At the hybrid DFT (HSE06) level, a (100) slab of indium selenide (In2Se5) [No. 87] (7.3 Å slab) shows an ionization energy of 6.5 eV.
According to SCAN+rVV10, a (100) slab of lithium iron chloride (LiFeCl4) [No. 82] (11.1 Å slab) has an ionization energy of 8.2 eV.
At the vdW-DF3-opt2 level, a 2D sheet of Ge2ZrF8 [No. 12] (3-layer slab) shows an ionization energy of 7.3 eV.
At the TASK level, a (10-11) slab of strontium copper selenide (SrCu2Se2) [No. 164] (9.5 Å slab) shows an ionization energy of 3.3 eV.
At the DFT (r2SCAN) level, a (11-20) slab of KBrF6 [No. 166] (7.7 Å slab) shows an ionization energy of 8.6 eV.
According to r2SCAN+D3(BJ)-ATM, the (110) surface of AgBSe2 [I-42d] (8.0 Å film) has an ionization energy of 5.6 eV.
At the r2SCAN+rVV10 level, the (11-20) surface of Sr2Zn2GeSn [P-6m2] (4.5 Å film) shows an ionization energy of 3.3 eV.
At the DFT (r2SCAN) level, a (100) slab of ordered CdSn0.5Ge0.5As2 [No. 82] (15.1 Å slab) shows an ionization energy of 4.9 eV.
According to HSE06+D3, a 2D sheet of CaFAt [No. 129] (3-layer slab) has an ionization energy of 6.3 eV.
At the hybrid DFT (HSE06) level, the (11-20) surface of RbMnVCl6 [P312] (9.5 Å film) (remark: doubtful: the cells may differ in a second way, such as a distortion that only some of them made, so their differences needn't come from the stated change) shows an ionization energy of 7.5 eV.
According to r2SCAN+D3(BJ), the (010) surface of RbKSe5 [Cm] (16.8 Å film) has an ionization energy of 4.5 eV.
According to HISS+SOC, a (101) slab of LaAgOSe [No. 129] (11.2 Å slab) has an ionization energy of 3.7 eV.
According to DFT (r2SCAN), a (11-20) slab of ordered In0.8Ga0.2As0.2Sb0.8 [No. 160] (6.7 Å slab) has an ionization energy of 4.9 eV.
At the DFT (PBEsol) level, the (100) surface of NiAlNO [P4/nmm] (3.5 Å film) shows an ionization energy of 4.9 eV.
According to DFT (PBEsol), a (100) slab of beryllium mercury sulfide (BeHg3S4) [No. 121] (11.2 Å slab) has an ionization energy of 6.3 eV.
According to sX-LDA, the (100) surface of Ag2HgSI2 [Cmc21] (20.3 Å film) has an ionization energy of 6.8 eV.